Simulation summary

With PBE, we obtain for a neutral N vacancy (next to 6 Ti) in Ti2VCN2 in P3m1 (24-atom cell, from the pure elements) (remark: doubtful: it includes the strain energy of another functional's geometry) an E_form of 2.53 eV. Calculations on a sheet of Ge₄H (F-terminated in place of the outermost H) with revPBE+D3(BJ) yield a conduction band minimum below the vacuum level of 7.12 eV. With PBE, we obtain for 2H-zinc monosulfide a calculated band gap of 2.08 eV. As measured, it has a band gap of 3.91 eV (2H, 2 K, gap at Gamma). Calculations on a neutral H interstitial in Ga2AlInO6 in R3 (40-atom cell, from the pure elements) with PBE+D3 (remark: doubtful: it includes the strain energy of another functional's geometry) yield an E_form of 2.11 eV. Calculations on the Pb₃S₂Se (112̄0) surface in P3̄m1, trigonal (thickness t = 6.3 Å) with PBEsol yield a mean nearest-neighbour distance of 2.871 Å, an extent of the slab's atomic coordinates along the surface normal of 4.203 Å and a shortest interatomic distance of 2.844 Å. Calculations on Sn2Ge3Si3 in R3m with PBEsol yield a lattice parameter a of 4.099 Å and a unit-cell parameter c of 40.32 Å. Calculations on Cl replacing S (site 3 of 3) in TiHf₂S₃Se₃ in P3m1, trigonal (site fraction 1/12) with PBEsol yield a calculated occupied-unoccupied gap of 0.000 eV. Calculations on a sheet of platinum disulphide in P3̄m1, trigonal (1L nanosheet) with r2SCAN yield an E_vac − E_VBM of 6.65 eV. Calculations on ZnMgSe₂ in R3̄m, rhombohedral with MACE-MPA-0 (machine-learned potential) yield a lowest optical phonon frequency at Γ (imaginary shown as negative) of 67.72 cm⁻¹. With PBEsol, we obtain for the (100) surface of Cu4Al3 in C2/m (8.4 Å film) an electronic density of states near the Fermi level (within about 0.2 eV) of 0.323 states/eV per atom. With PBE, we obtain for the Al₂Ni₃Sb₂ (010) surface in Cm, monoclinic (thickness t = 5.9 Å) a work function of 4.66 eV. Calculations on CoAl3 in P4/mmm with PBE yield an electronic density of states near the Fermi level (within about 0.4 eV) of 0.474 states/eV per atom. With PBE, we obtain for the L10 GaMn (110) surface (thickness t = 3.8 Å) a work function of 4.34 eV. Calculations on the (110) surface of TiNbGa2 in Pmmm (4.5 Å film) with PW91 yield a work function of 4.83 eV. Calculations on AlSc in R3̄m, rhombohedral ((111) biaxial strain, ε_∥ = +4.5%) with LDA yield an electronic density of states near the Fermi level (within about 0.4 eV) of 0.607 states/eV per atom. Calculations on a sheet of BiSbSe3 in R3m (1 layer) with PBE+D3 (remark: doubtful) yield an E_vac − E_VBM of 5.66 eV.